Within ωB97X-D3(BJ), gaseous TaCl2Br⁺ (doublet, cation of: bromodichlorotantalum) is found to have a net atomic charge of tantalum in the Hirshfeld scheme of 0.78 e, a Hirshfeld net atomic charge on each chlorine of 0.05 e, a net atomic charge of bromine in the Hirshfeld scheme of 0.12 e, an unpaired spin population on tantalum from Hirshfeld analysis of 0.99, an integrated spin density on each Cl atom (Hirshfeld partitioning) of 0.00 and an unpaired spin population on bromine from Hirshfeld analysis of 0.00.
gaseous TaCl5(OH2) (name: aquapentachlorotantalum) was studied in ωB97X-D3(BJ), where its net atomic charge of tantalum in the Hirshfeld scheme equals 0.56 e, its lowest Cl Hirshfeld atomic charge equals -0.20 e, its highest q_Hirshfeld among the Cl atoms equals -0.08 e and its Hirshfeld charge on the aqua ligand equals 0.23 e.
Within ωB97X-D3(BJ), gaseous TaH2Cl2⁻ (triplet, anion of: dichlorodihydridotantalum) is found to have a net atomic charge of tantalum in the Hirshfeld scheme of 0.13 e, a Hirshfeld net atomic charge on each hydrogen of -0.22 e, a Hirshfeld net atomic charge on each chlorine of -0.35 e, an unpaired spin population on tantalum from Hirshfeld analysis of 1.73, an integrated spin density on each H atom (Hirshfeld partitioning) of 0.04 and an integrated spin density on each Cl atom (Hirshfeld partitioning) of 0.09.
Within ωB97X-D3(BJ), gaseous Ta(NtBu)(NEtMe)3⁻ (doublet, anion of: (tert-butylimido)tris(ethylmethylamido)tantalum (TBTEMT)) (remark: the ion is at best metastable) is found to have a net atomic charge of tantalum in the Hirshfeld scheme of 0.56 e, a NtBu Hirshfeld charge of -0.55 e, a least positive Hirshfeld charge on one ethylmethylamido ligand of -0.37 e, a most positive Hirshfeld charge on one ethylmethylamido ligand of -0.29 e, an unpaired spin population on tantalum from Hirshfeld analysis of 0.75 and a Hirshfeld spin population on the NtBu ligand of 0.03.
gaseous TaF5(py) (name: pentafluoro(pyridine)tantalum) was studied in ωB97X-D3(BJ), where its net atomic charge of tantalum in the Hirshfeld scheme equals 0.86 e, its lowest F Hirshfeld atomic charge equals -0.24 e, its highest q_Hirshfeld among the F atoms equals -0.21 e and its Hirshfeld charge on the pyridine ligand equals 0.32 e.
gaseous TaH2⁻ (triplet, anion of: tantalum dihydride) was studied in ωB97X-D3(BJ) (remark: a ground state's spin is unsure), where its net atomic charge of tantalum in the Hirshfeld scheme equals -0.49 e, its Hirshfeld net atomic charge on each hydrogen equals -0.26 e, its unpaired spin population on tantalum from Hirshfeld analysis equals 1.94 and its integrated spin density on each H atom (Hirshfeld partitioning) equals 0.03.
Within ωB97X-D3(BJ), gaseous Ta(NEt)Br3⁻ (doublet, anion of: tribromo(ethylimido)tantalum) is found to have a net atomic charge of tantalum in the Hirshfeld scheme of 0.36 e, a Hirshfeld charge on the ethylimido ligand of -0.38 e, a lowest Br Hirshfeld atomic charge of -0.35 e, a highest q_Hirshfeld among the Br atoms of -0.29 e, an unpaired spin population on tantalum from Hirshfeld analysis of 0.82 and a Hirshfeld spin population on the ethylimido ligand of -0.02.
gaseous TaCl3(NEtMe)⁻ (singlet, anion of: trichloro(ethylmethylamido)tantalum) was studied in ωB97X-D3(BJ) (remark: a ground state's spin is unsure), where its net atomic charge of tantalum in the Hirshfeld scheme equals 0.23 e, its Hirshfeld net atomic charge on each chlorine equals -0.33 e and its NMeEt ligand charge (Hirshfeld) equals -0.24 e.
Within ωB97X-D3(BJ), gaseous Ta(NtBu)Br2 (name: dibromo(tert-butylimido)tantalum) is found to have a net atomic charge of tantalum in the Hirshfeld scheme of 0.51 e, a NtBu Hirshfeld charge of -0.18 e, a Hirshfeld net atomic charge on each bromine of -0.16 e, an unpaired spin population on tantalum from Hirshfeld analysis of 0.99, a Hirshfeld spin population on the NtBu ligand of -0.01 and an integrated spin density on each Br atom (Hirshfeld partitioning) of 0.01.
Within ωB97X-D3(BJ), gaseous TaEtCl2 (name: dichloro(ethyl)tantalum) (remark: a ground state's spin is unsure) is found to have a net atomic charge of tantalum in the Hirshfeld scheme of 0.49 e, a sum of Hirshfeld atomic charges over the CH2CH3 ligand of -0.15 e, a Hirshfeld net atomic charge on each chlorine of -0.17 e, an unpaired spin population on tantalum from Hirshfeld analysis of 1.83, a Hirshfeld-integrated spin density on the ethyl moiety of 0.10 and an integrated spin density on each Cl atom (Hirshfeld partitioning) of 0.02.
Within ωB97X-D3(BJ), gaseous TaH (name: tantalum monohydride) (remark: a ground state's spin is unsure) is found to have a net atomic charge of tantalum in the Hirshfeld scheme of 0.15 e, a net atomic charge of hydrogen in the Hirshfeld scheme of -0.15 e, an unpaired spin population on tantalum from Hirshfeld analysis of 1.99 and an unpaired spin population on hydrogen from Hirshfeld analysis of 0.01.
gaseous TaFCl2⁺ (doublet, cation of: dichlorofluorotantalum) was studied in ωB97X-D3(BJ), where its net atomic charge of tantalum in the Hirshfeld scheme equals 0.99 e, its net atomic charge of fluorine in the Hirshfeld scheme equals -0.12 e, its Hirshfeld net atomic charge on each chlorine equals 0.07 e, its unpaired spin population on tantalum from Hirshfeld analysis equals 0.99, its unpaired spin population on fluorine from Hirshfeld analysis equals 0.00 and its integrated spin density on each Cl atom (Hirshfeld partitioning) equals 0.00.
gaseous TaF5(PH3)⁻ (doublet, anion of: pentafluoro(phosphine)tantalum) was studied in ωB97X-D3(BJ), where its net atomic charge of tantalum in the Hirshfeld scheme equals 0.51 e, its lowest F Hirshfeld atomic charge equals -0.36 e, its highest q_Hirshfeld among the F atoms equals -0.29 e, its net Hirshfeld charge of the phosphine fragment equals 0.10 e, its unpaired spin population on tantalum from Hirshfeld analysis equals 0.65 and its minimum F atomic spin population (Hirshfeld) equals 0.01.
gaseous Ta(iPr)Cl4⁺ (doublet, cation of: tetrachloro(isopropyl)tantalum) was studied in ωB97X-D3(BJ), where its net atomic charge of tantalum in the Hirshfeld scheme equals 0.69 e, its Hirshfeld charge q(iPr) equals 0.26 e, its Hirshfeld net atomic charge on each chlorine equals 0.01 e, its unpaired spin population on tantalum from Hirshfeld analysis equals 0.15, its Hirshfeld spin population on the isopropyl ligand equals 0.75 and its integrated spin density on each Cl atom (Hirshfeld partitioning) equals 0.01.
gaseous TaF5(OMe2)⁺ (doublet, in loosely held pieces, cation of: (dimethyl ether)pentafluorotantalum) was studied in ωB97X-D3(BJ), where its net atomic charge of tantalum in the Hirshfeld scheme equals 1.07 e, its lowest F Hirshfeld atomic charge equals -0.26 e, its highest q_Hirshfeld among the F atoms equals -0.17 e, its unpaired spin population on tantalum from Hirshfeld analysis equals 0.00 and its integrated spin density on each F atom (Hirshfeld partitioning) equals 0.00.
Within ωB97X-D3(BJ), gaseous Ta(SH)4⁻ (singlet, anion of: tetrakis(sulfanyl)tantalum) (remark: a ground state's spin is unsure) is found to have a net atomic charge of tantalum in the Hirshfeld scheme of 0.20 e, a least positive Hirshfeld charge on one sulfanyl ligand of -0.32 e and a most positive Hirshfeld charge on one sulfanyl ligand of -0.29 e.
gaseous Ta(CF3)Cl4⁻ (doublet, anion of: tetrachloro(trifluoromethyl)tantalum) was studied in ωB97X-D3(BJ), where its net atomic charge of tantalum in the Hirshfeld scheme equals 0.42 e, its q_Hirshfeld(CF3) equals -0.45 e, its lowest Cl Hirshfeld atomic charge equals -0.35 e, its highest q_Hirshfeld among the Cl atoms equals -0.19 e, its unpaired spin population on tantalum from Hirshfeld analysis equals 0.78 and its Hirshfeld spin population of the trifluoromethyl group equals 0.04.
Within ωB97X-D3(BJ), gaseous TaCpCl4⁻ (doublet, anion of: tetrachloro(cyclopentadienyl)tantalum) is found to have a net atomic charge of tantalum in the Hirshfeld scheme of 0.43 e, a Hirshfeld fragment charge of Cp of -0.15 e, a Hirshfeld net atomic charge on each chlorine of -0.32 e, an unpaired spin population on tantalum from Hirshfeld analysis of 0.69, a Hirshfeld α − β electron population of the cyclopentadienyl ligand of 0.14 and an integrated spin density on each Cl atom (Hirshfeld partitioning) of 0.05.
gaseous TaBr4⁻ (triplet, anion of: tantalum tetrabromide) was studied in ωB97X-D3(BJ), where its net atomic charge of tantalum in the Hirshfeld scheme equals 0.24 e, its Hirshfeld net atomic charge on each bromine equals -0.31 e, its unpaired spin population on tantalum from Hirshfeld analysis equals 1.57 and its integrated spin density on each Br atom (Hirshfeld partitioning) equals 0.11.
Within ωB97X-D3(BJ), gaseous TaF4(OH)⁺ (doublet, cation of: tetrafluoro(hydroxo)tantalum) is found to have a net atomic charge of tantalum in the Hirshfeld scheme of 1.20 e, a lowest F Hirshfeld atomic charge of -0.13 e, a highest q_Hirshfeld among the F atoms of -0.11 e, a Hirshfeld charge on the hydroxyl group of 0.29 e, an unpaired spin population on tantalum from Hirshfeld analysis of 0.01 and a minimum F atomic spin population (Hirshfeld) of 0.00.
Within ωB97X-D3(BJ), gaseous TaBr2⁺ (triplet, cation of: tantalum dibromide) is found to have a net atomic charge of tantalum in the Hirshfeld scheme of 0.81 e, a Hirshfeld net atomic charge on each bromine of 0.10 e, an unpaired spin population on tantalum from Hirshfeld analysis of 1.93 and an integrated spin density on each Br atom (Hirshfeld partitioning) of 0.03.
Within ωB97X-D3(BJ), gaseous TaHF4⁻ (doublet, anion of: tetrafluorohydridotantalum) is found to have a net atomic charge of tantalum in the Hirshfeld scheme of 0.48 e, a net atomic charge of hydrogen in the Hirshfeld scheme of -0.17 e, a Hirshfeld net atomic charge on each fluorine of -0.33 e, an unpaired spin population on tantalum from Hirshfeld analysis of 0.83, an unpaired spin population on hydrogen from Hirshfeld analysis of 0.04 and an integrated spin density on each F atom (Hirshfeld partitioning) of 0.04.
Within ωB97X-D3(BJ), gaseous TaF5(PMe3)⁺ (doublet, in loosely held pieces, cation of: pentafluoro(trimethylphosphine)tantalum) is found to have a net atomic charge of tantalum in the Hirshfeld scheme of 1.06 e, a lowest F Hirshfeld atomic charge of -0.24 e, a highest q_Hirshfeld among the F atoms of -0.17 e, an unpaired spin population on tantalum from Hirshfeld analysis of 0.00 and an integrated spin density on each F atom (Hirshfeld partitioning) of 0.00.
Within ωB97X-D3(BJ), gaseous TaO(OH)3 (name: trihydroxooxotantalum) is found to have a net atomic charge of tantalum in the Hirshfeld scheme of 0.89 e, a Hirshfeld charge on the terminal O atom bonded to the central Ta of -0.43 e and a Hirshfeld partial charge of each hydroxide ligand of -0.15 e.